Computed values

## C₆K₄N₆V (No. 14)
r2SCAN shifted to the HSE06 gap results
refractive index n (λ → ∞): 1.64
clamped-ion dielectric permittivity ε(∞): 2.68
n at 589 nm: 1.67
long-wavelength birefringence: 0.017
double refraction for 589 nm light: 0.018
νd: 26

## potassium sodium magnesium bromide K₂NaMgBr₅ (No. 36)
r2SCAN+rVV10 results
electron band mass: 0.36 m_e